According to DFT-PBEsol, Ag incorporated on the Si sublattice (Ag_Si) in MnP-type PtSi (1 in every 16 substituted) has an energy of substitution of 0.7 eV.
According to DFT-r2SCAN, Cu2RuPtZn in C2 has a calculated band gap Eg of 0.0 eV.
At the DFT (LDA) level, the (11-20) surface of Pd2CuAl3 in P-3m1 (8.5 Å film) (remark: doubtful: it includes the strain energy of another functional's geometry) shows a surface energy per unit area of 1.5 J/m^2.
According to DFT-PBEsol, a (010) slab of CoCu3 in C2/m (7.4 Å thick) has an E_vac − EF of 4.5 eV.
According to PBEsol+DMFT, the neutral O vacancy (V_O) (site 2 of 5) in ZnFePO5 in P-1 (cell size N_atoms = 32) has a largest lasting magnetic moment of any d shell in the paramagnetic regime of 4.722 μB and a largest equal-time local magnetic moment of any d shell of 4.747 μB.
According to DFT-r2SCAN, Ni6Ga2N in Fm-3m has an enthalpy of formation of -0.2 eV per atom.
According to DFT (LDA), a two-dimensional crystal of WMoTe4 has an ionization potential of 5.1 eV.
According to DFT (LDA), Y incorporated on the Ba sublattice (Y_Ba) in NaBaCoH6 in F-43m (1 in every 4 substituted) has a calculated ε(lowest unoccupied) − ε(highest occupied) of 0.000 eV.
According to DFT-PBEsol, the neutral Zn vacancy (V_Zn) in Pd2NiZn in Fm-3m (cell size N_atoms = 32) (remark: doubtful: the average over energy may be far from the value at the Fermi level itself, and can even change the other way) has a density of states N(E) averaged over approximately EF ± 0.4 eV of 1.240 states/eV per atom and a near-EF spin polarization of -53.09 %.
According to DFT-PBEsol, a (10-11) slab of 4H-Ge in P6_3/mmc (hydrogen-terminated film, 4.2 Å thick) has a z_max − z_min of the non-H nuclei in the slab of 3.881 Å and a minimum interatomic distance excluding H atoms of 2.431 Å.
At the r²SCAN+D3(BJ)+SOC level, a (100) slab of Au4In2SnSb in I4/mmm (14.0 Å thick) (remark: doubtful: it includes the strain energy of another functional's geometry) shows a surface energy per unit area of 0.8 J/m^2.
At the DFT-HSE06 level, Rb2LiCrBr6 in P-3m1 shows a maximum local spin moment of 3.030 μB.
According to TM, Se incorporated on the P sublattice (Se_P) in Ca2Cu4Si3P in P4mm (1 in every 4 substituted) has a density of states N(E) averaged over approximately EF ± 0.4 eV of 0.256 states/eV per atom.
According to DFT-PBEsol, the (010) surface of Ga2GeO5 in Cmcm (9.8 Å film) has a calculated band gap Eg of 2.1 eV.
At the DFT-r2SCAN level, a neutral In vacancy (site 4 of 4) in In4Al2P3As3 in Pmm2 (24-atom cell) shows an average nearest-neighbor outward relaxation at the defect site of -0.776 Å and a largest displacement of a host atom of 2.531 Å.
At the OFR2 level, LaFeCoB2 in I-4m2 shows a density of states N(E) averaged over approximately EF ± 0.2 eV of 0.415 states/eV per atom.
According to optB88-vdW, a (11-20) slab of CaLa2Ir in R-3m (4.1 Å thick) has a calculated band gap Eg of 0.0 eV.
According to DFT-HSE06, Pd incorporated on the Co sublattice (Pd_Co) in SrCo2Ga9 in P6/mmm (1 in every 4 substituted) has a density of states N(E) averaged over approximately EF ± 0.4 eV of 0.197 states/eV per atom.
According to AM05, As substituting for Si in Pt5PbSi in P4/mmm (1 in 4) has a density of states N(E) averaged over approximately EF ± 0.4 eV of 0.260 states/eV per atom.
According to DFT-PBEsol, the neutral Ta vacancy (V_Ta) in TaRhCu2 in I-4m2 (vs. pure elements, 36 atoms/cell) has an E_f of 1.7 eV.
According to SOGGA, a (100) thin film of CeCoGe3 (~11 Å thick) has a density of states N(E) averaged over approximately EF ± 0.2 eV of 1.439 states/eV per atom.
According to PBEsol+DMFT, CrRuIr6 in P4/mmm has a largest lasting magnetic moment of any d shell in the paramagnetic regime of 1.074 μB and a largest equal-time local magnetic moment of any d shell of 2.317 μB.
At the r²SCAN+rVV10 level, a two-dimensional crystal of GeSeTe in Pmm2 (5 layers thick) (remark: doubtful) shows an E_vac − EF of 4.6 eV.
At the TASK level, Br incorporated on the Te sublattice (Br_Te) in MgGa2Te4 in I-4 (1 in every 20 substituted) shows a calculated largest spacing between adjacent energy levels near the Fermi level of 1.696 eV and a calculated ε(lowest unoccupied) − ε(highest occupied) of 0.000 eV.
According to DFT-r2SCAN, IrBiO4 in P2_1/c has an enthalpy of formation of -1.0 eV per atom.
At the DFT-r2SCAN level, vanadium incorporated on the Ti sublattice in TiNb2Ga4 in I4/mmm (1 in every 4 substituted) shows a unit-cell edge length a of 6.497 Å, a c-axis length of 5.531 Å, a ⟨dNN⟩ (dopant site, 4-fold coordination) of 2.721 Å and a volume change per atom of 0.244 %.
According to mBEEF, Rh incorporated on the Bi sublattice (Rh_Bi) in rhombohedral BiFeO3 (1 in every 8 substituted) has a cell spin magnetic moment of 0.000 μB and a maximum local spin moment of 3.980 μB.
At the DFT-HSE06 level, La3Pt2CuIn3 in P-62m shows a density of states N(E) averaged over approximately EF ± 0.4 eV of 0.491 states/eV per atom.
At the DFT-PBEsol level, a (001) thin film of RuNiSi (approximately 10 Å thick, indexed in the ordered unit cell, with Co on the outermost Ni sites) shows a magnetization M of 0.2 Bohr magnetons per atom.
According to rSCAN, SrAgAl6 in P4/mmm has a density of states N(E) averaged over approximately EF ± 0.4 eV of 0.250 states/eV per atom.
According to BLYP, Nb incorporated on the Mo sublattice (Nb_Mo) in Mo2RhCo in P4/mmm (1 in every 16 substituted) (remark: doubtful: it includes the strain energy of another functional's geometry) has an energy of substitution of -0.4 eV.
At the DFT-PBEsol level, a (100) thin film of Rh2AgSn2 (approximately 11 Å thick, indexed in the ordered unit cell, with Ir on the outermost Rh sites) shows an E_vac − EF of 4.8 eV.